DFT results

With vdW-DF3-opt2, we obtain for Al$_2$ZnC (R$\bar{3}$m, rhombohedral) a DOS within ~0.2 eV of E$_F$ of 0.250 states/eV per atom and a mean magnitude of the group velocity on the Fermi surface of 5.702 10⁵ m/s.
With r²SCAN, we obtain for ZrBaAs$_2$ (P6$_3$/mmc, hexagonal) (+1% biaxial strain in the (10-10) plane) a DOS within ~0.2 eV of E$_F$ of 0.155 states/eV per atom, a total energy per atom referenced to zero strain of 2.065 meV atom⁻¹ and a half-trace of the in-plane stress tensor (compression negative) of 1.273 GPa.
Calculations on MoPt$_2$TeSe$_5$ (Cm, monoclinic) with GGA-PBEsol yield a DOS within ~0.2 eV of E$_F$ of 0.356 states/eV per atom, a shear modulus (VRH average) of 24.56 GPa, a Young's modulus E in the Hill approximation of 62.40 GPa, a Voigt-Reuss-Hill Poisson ratio ν$_{VRH}$ of 0.271, a v$_L$ (polycrystal) of 2.978 km/s and a transverse elastic wave velocity in the polycrystal of 1.671 km/s.
With optPBE-vdW, we obtain for Rh$_2$Ir$_2$ZrY$_3$ (P4mm, tetragonal) a DOS within ~0.2 eV of E$_F$ of 0.505 states/eV per atom.
Calculations on BiIn$_5$Au$_2$Ni$_2$ (P3m1, trigonal) with SG4 (remark: doubtful) yield a DOS within ~0.2 eV of E$_F$ of 0.489 states/eV per atom.
With r²SCAN+D3(BJ)-ATM, we obtain for cadmium nitride (Cd$_3$N$_2$) (P$\bar{3}$m1, trigonal) a DOS within ~0.2 eV of E$_F$ of 0.085 states/eV per atom.
Calculations on manganese distannide (MnSn$_2$) (I4/mcm, tetragonal) (+2.4% biaxial strain in the (110) plane) with LAK yield a DOS within ~0.2 eV of E$_F$ of 0.530 states/eV per atom, a spin polarization around the Fermi energy of -30.37 % and a maximum local spin moment of 3.804 μB. In experiments on unstrained MnSn2 (tetragonal, I4/mcm), the ordered moment is 2.33 μB (for Mn, 4.2 K).
Calculations on Sn$_4$CuAu$_2$ (C2/m, monoclinic) (at 1 GPa) with GGA-PBEsol yield a DOS within ~0.2 eV of E$_F$ of 0.326 states/eV per atom.
With WC, we obtain for ε-dititanium nitride (-3% uniaxial strain along [001]) a DOS within ~0.2 eV of E$_F$ of 0.481 states/eV per atom.
With GGA-PBEsol, we obtain for ZnAgGd$_2$ (P4/mmm, tetragonal) (+1% biaxial strain in the (001) plane) a DOS within ~0.2 eV of E$_F$ of 0.868 states/eV per atom, a mean magnitude of the group velocity on the Fermi surface of 2.870 10⁵ m/s, a spin polarization around the Fermi energy of -1.06 %, a maximum local spin moment of 7.130 μB, a total energy per atom referenced to zero strain of 1.082 meV atom⁻¹ and a half-trace of the in-plane stress tensor (compression negative) of 0.814 GPa.
Calculations on SnTa$_4$C$_2$As (P$\bar{6}$m2, hexagonal) (+2.4% biaxial strain in the (0001) plane) with r²SCAN+SOC yield a DOS within ~0.2 eV of E$_F$ of 0.329 states/eV per atom.
With WC, we obtain for AuRhNb (I4mm, tetragonal) a DOS within ~0.2 eV of E$_F$ of 0.654 states/eV per atom and a mean magnitude of the group velocity on the Fermi surface of 3.411 10⁵ m/s.
Calculations on HfZr3Pb2As2 (P3m1) (on the lattice of HfZr3Sb2As2) with optB88-vdW yield a DOS within ~0.2 eV of E$_F$ of 0.781 states/eV per atom.
Calculations on Al$_2$NbV$_3$N$_2$ (P3m1, trigonal) with r²SCAN yield a DOS within ~0.2 eV of E$_F$ of 0.557 states/eV per atom.
Calculations on Ga$_4$Ir$_3$Co (Im$\bar{3}$m, cubic) with r²SCAN yield a DOS within ~0.2 eV of E$_F$ of 0.271 states/eV per atom, a spin polarization around the Fermi energy of 34.05 % and a maximum local spin moment of 1.231 μB.
With vdW-DF-cx, we obtain for SnNS$_3$ (R$\bar{3}$, rhombohedral) (-1.2% uniaxial strain along [11-20]) a DOS within ~0.2 eV of E$_F$ of 0.241 states/eV per atom.